Calculated properties

crystal	case	theory	remark	result
shorted BaTiO3 FeCAP (P4mm phase, (001) orientation) with RuO2-terminated SrRuO3(001) on both sides	17 cation layers, BaO-terminated, -1% biaxial strain, cubic perovskite SrRuO3 strained to match the film, abrupt interfaces, single domain	r2SCAN+rVV10	not checked against measurements; sensitive to spin; a band edge is near the Fermi level in r2SCAN+rVV10, so carriers may spill into the film	out-of-plane electric field in the film (negative if it opposes the polarization) -3.0 MV/cm
SrVO3(001)/Pca2_1-HfO2(001)/SrVO3(001) heterostructure in short circuit with VO2 electrode termination at both interfaces	8 cation planes thick, cubic perovskite SrVO3 strained to fit the film, abrupt single-domain model, polarization counted from cubic fluorite	LDA on r2SCAN+rVV10 geometries	not checked against measurements; the electrode is strained by up to 7.2%; an electrode reconstructed; sensitive to spin	out-of-plane electric field in the film (negative if it opposes the polarization) 3.2 MV/cm
shorted FeCAP made of (001)-oriented Pca21 Hf0.5Zr0.5O2 and W(110) electrodes	8 cation monolayers, ordered alloy, bcc W epitaxially strained to the film, abrupt interfaces, single domain, cubic fluorite reference for P, modified top interface (outermost cations all La, 1/2 O vacancies per outermost cation), P directed from the film into the top electrode	LDA on r2SCAN+rVV10 geometries	not checked against measurements	out-of-plane electric field in the film (negative if it opposes the polarization) 0.3 MV/cm
shorted FeCAP made of (001)-oriented Pca21 Hf0.5Zr0.5O2 and Pt(111) electrodes	8 cation layers thick, ordered alloy, fcc Pt strained to match the film, abrupt interfaces, single domain, polarization relative to cubic fluorite	PBEsol on r2SCAN+rVV10 geometries	not checked against measurements; the electrode is strained by up to 5.7%; an electrode reconstructed	out-of-plane electric field in the film (negative if it opposes the polarization) 0.7 MV/cm
a shorted capacitor of tetragonal (P4mm) BaTiO3 (001) between Pt(001) electrodes	9 cation planes thick, ending in TiO2, fcc Pt strained to fit the film, abrupt single-domain model, polarity named as it started	TASK on r2SCAN+rVV10 geometries	not checked against measurements; the film is so thin that its interfaces distort its middle; the film lost most of its polarization as it relaxed; carriers spilled into the film in r2SCAN+rVV10, so barriers and fields reflect a pinned band edge, not the interface	out-of-plane electric field in the film (negative if it opposes the polarization) -0.4 MV/cm
shorted MIM structure with ruthenium-terminated RuAl(001) plates and a (001)-oriented P4mm BaTiO3 insulator	16 cation planes thick, ending in TiO2 below and BaO above, CsCl-type RuAl strained to fit the film, abrupt single-domain model, polarized toward the top interface	PBEsol on r2SCAN+rVV10 geometries	not checked against measurements; the electrode is strained by up to 5.9%; carriers spilled into the film in r2SCAN+rVV10, so barriers and fields reflect a pinned band edge, not the interface	out-of-plane electric field in the film (negative if it opposes the polarization) -2.0 MV/cm
Mo(110)/P21/c-HfO2(001)/Mo(110) heterostructure in short circuit	8 cation planes thick, clamped to the polar phase's lattice, twofold axis a along the polar phase's long axis, bcc Mo strained to fit the film, abrupt single-domain model	LDA on r2SCAN+rVV10 geometries	not checked against measurements	out-of-plane electric field in the film (magnitude) 0.0 MV/cm
T-phase (P4mm) KNbO3 (001) layer between two grounded Al (001) contacts	17 cation planes thick, ending in KO, fcc Al strained to fit the film, abrupt single-domain model	r2SCAN+rVV10	not checked against measurements; an electrode reconstructed; sensitive to the k-mesh; carriers spilled into the film in r2SCAN+rVV10, so barriers and fields reflect a pinned band edge, not the interface	out-of-plane electric field in the film (negative if it opposes the polarization) -0.8 MV/cm
TiN/AlN/TiN stack in short circuit ((0001)-oriented wurtzite film, Ti-terminated (111) electrodes)	8-cation-layer monodomain film, abrupt interfaces, NaCl-type TiN strained to match	TASK on r2SCAN+rVV10 geometries	not checked against measurements; sensitive to spin	out-of-plane electric field in the film (negative if it opposes the polarization) 3.0 MV/cm
a shorted capacitor of tetragonal (P4mm) BaTiO3 (001) between Ir-ended IrAl(001) electrodes	17 cation planes thick, ending in TiO2, CsCl-type IrAl strained to fit the film, abrupt single-domain model	LDA on r2SCAN+rVV10 geometries	not checked against measurements; the electrode is strained by up to 6.2%; carriers spilled into the film in r2SCAN+rVV10, so barriers and fields reflect a pinned band edge, not the interface	out-of-plane electric field in the film (negative if it opposes the polarization) -1.3 MV/cm
TiN/Al0.67Sc0.33N/TiN stack in short circuit ((0001)-oriented wurtzite film, Ti-terminated (111) electrodes)	8-cation-layer film, minority cations ordered in zigzag chains, NaCl-type TiN electrodes strained to the film's lattice, monodomain, sharp interfaces	TASK on r2SCAN+rVV10 geometries	not checked against measurements; the electrode is strained by up to 5.6%	out-of-plane electric field in the film (negative if it opposes the polarization) 6.4 MV/cm
short-circuited metal-insulator-metal stack (metal: Pt(111), insulator: wurtzite Al0.67Sc0.33N(0001))	8 cation planes thick, ordered alloy with zigzag chains of the rarer cation, fcc Pt strained to fit the film, abrupt single-domain model, with 1/3 H added for each outermost cation at its top interface, polarized toward the top interface	TASK on r2SCAN+rVV10 geometries	not checked against measurements	out-of-plane electric field in the film (negative if it opposes the polarization) 1.6 MV/cm